Computed values

Task: estimate the DFT-r2SCAN result for Ba$_2$TiSiN$_4$ (Pca2$_1$, No. 29).
Answer: enthalpy of formation -1.37 eV per atom

Q: What does Boltzmann equation in r2SCAN+rVV10 give for ZnGa2SnP4 (I-42m)?
A: The relative coherence contribution to the lattice thermal conductivity at 300 K (BTE, r2SCAN) is 0.15 %, the anisotropy factor κ$_{lat}$(max)/κ$_{lat}$(min) at T = 300 K from the BTE with the r2SCAN meta-GGA is 1.05, the lattice contribution to the thermal conductivity along the least conducting axis at 300 K, calculated by solving the BTE with the r²SCAN functional is 50.66 W/mK, the average phonon linewidth-to-frequency ratio at 300 K from the Boltzmann transport equation with r2SCAN is 0.36 % and the r²SCAN+rVV10 κ$_l$,avg at T = 300 K is 52.4 W/mK.

Task: estimate the r2SCAN+rVV10 result for ordered Hg$_{0.75}$Zn$_{0.25}$Au$_2$O$_4$ (C2, No. 5).
Answer: compression modulus 118 GPa

Task: estimate the DFT-r2SCAN result for Zr$_2$AlC MAX phase (spin-orbit: if heavy).
Answer: line resistivity at 8 nm linewidth and 300 K (square cross-section, r2SCAN with any spin-orbit coupling correction) 28.3 μΩ-cm

Q: What does r2SCAN+rVV10 give for Rb$_7$Na$_3$Er$_4$(IO$_3$)F$_{21}$ (R3m, No. 160)?
A: The V/N is 17.0 Å³ per atom.

Q: What does DFT (LDA) give for the scandium hafnium nitride ScHf$_3$N$_4$ (P4/nmm, No. 129)?
A: The V/N is 11.1 Å³ per atom.

Task: estimate the DFT-r2SCAN result for NF3 (R3m).
Answer: net magnetization 0.00 Bohr magnetons per atom

Q: What does anisotropic Eliashberg theory in r2SCAN give for the molybdenum carbide Mo$_3$C$_2$ (C2/m, No. 12)?
A: The anisotropic Migdal–Eliashberg critical temperature T$_c$ calculated with r²SCAN is 21.1 K.
Experimentally, Mo3C2 (hexagonal, P63/mmc) has a superconducting temperature of 8 K.

Task: estimate the DFT-r2SCAN result for the titanium indium boride Ti$_2$InB$_2$ (P$\bar{6}$m2, No. 187).
Answer: V/N 12.9 Å³ per atom

Q: What does Boltzmann equation in PET-MAD, on a structure that the potential relaxed and DFT didn't give for the magnesium aluminum oxide MgAl$_2$O$_4$ (Imma, No. 74) (temperature: 300, grain: 20)?
A: The proportion of lattice thermal conductivity due to interband phonon tunnelling at 300 K (Boltzmann transport, machine-learned interatomic potential) is 1.58 %, the τ$_{4ph}$⁻¹/τ$_{tot}$⁻¹ for heat-carrying phonons at T = 300 K (machine-learned potential, Boltzmann equation) is 3.0 %, the thermal-conductivity-weighted median phonon mean free path at 300 K from the BTE with a machine-learning interatomic potential is 84.9 nm, the a-axis lattice thermal conductivity at 300 K (BTE, machine-learned potential) is 44.35 W/mK, the κ$_{ph}$,b (300 K, MLIP + BTE) is 44.35 W/mK and the lattice thermal conductivity along the c axis at 300 K (BTE, MLIP) is 46.84 W/mK.
In the lab, MgAl2O4 (Fd-3m) shows a thermal conductivity of 15 W/(m K) (ceramic). In the lab, MgAl2O4 (spinel, Fd-3m) shows a thermal conductivity of 15 W/(m K) (single crystal, 298 K).

Q: What does Boltzmann equation in PET-OMat, on a structure that the potential relaxed and DFT didn't give for the barium uranium oxide Ba$_2$U$_3$O$_{11}$ (P3$_1$, No. 144) (temperature: 600)?
A: The phonon ⟨Γ/ω⟩ at 600 K (MLIP, BTE) is 34.30 %.

Task: estimate the r2SCAN+U, harmonic result for Cd3MnO4 (I4/mmm) (element: O).
Answer: single-axis r.m.s. atomic displacement √⟨u²⟩ of O at T = 298 K (r2SCAN with Hubbard U) 0.093 Å